First-principles data

| crystal | symmetry | case | method | result |
|---|---|---|---|---|
| Mg7BeSi16O40 | P2 | - | r2SCAN, of the electrons alone, at long wavelengths | refractive index n 1.489; n_max − n_min 0.031 |
| Sr2AgCd2V3O12 | I4_1/acd | - | HSE06 | calculated Eg (direct) 4.01 eV |
| GaSn2Ge2 | I-4 | - | r2SCAN+rVV10 | current spin polarisation (positive for majority spin) 0.00 %; rms Fermi velocity 11.08 10⁵ m/s; ħω_p (minimum over directions) 7.35 eV; resistivity–mean free path product 10.4 10⁻¹⁶ Ω m²; best-axis ρλ product 9.1 10⁻¹⁶ Ω m²; (ρλ)_max (worst axis) 11.2 10⁻¹⁶ Ω m² |
| ZnBeSe2 | P-4m2 | temperature: 300 | r2SCAN+rVV10 | lattice thermal conductivity along the most conductive direction at 300 K (BTE, r2SCAN) 25.56 W/m-K; isotropic average of the lattice thermal conductivity tensor at 300 K without isotopic disorder (phonon Boltzmann equation, r2SCAN meta-GGA) 26.06 W/m-K; four-phonon (4ph) share of scattering among the phonons responsible for heat transport at 300 K from the Peierls–Boltzmann equation in r2SCAN 10.0 %; phonon mean free path at 50% cumulative lattice thermal conductivity at 300 K (BTE, r2SCAN) 113.4 nm; lattice contribution to the thermal conductivity along a at 300 K (Boltzmann transport, r2SCAN functional) 25.56 W/m-K; lattice contribution to the thermal conductivity along b at 300 K (Boltzmann transport, r2SCAN meta-GGA) 25.56 W/m-K |
| Li6Mg2SnSe6 | R-3 | - | r2SCAN | ρ 3.80 g/cm³; decomposition energy ΔEd (compound minus competing phases) 51 meV atom⁻¹; cohesive energy of the solid 3.35 eV/atom |
| YSi3 | I4/mmm | - | linear response in r2SCAN | λep 0.61 |
| Be6SiO8 | Pnma | - | r2SCAN | incompressibility 184 GPa |
| NaGeTaO5 | C2/c | - | r2SCAN+rVV10 | modulus of rigidity 52 GPa; Young's modulus (Y) 133 GPa |